DFT results

| Crystal | Method | Remark | Thermochemical threshold at 0 K [eV] |
|---|---|---|---|
| the gas-phase ion-pair formation e⁻ + CoOI → CoI⁺ + O⁻ + e⁻ | r²SCAN-D4//ωB97X-D3(BJ) | not checked against measurements; an electronic state is unsure | 11.34 |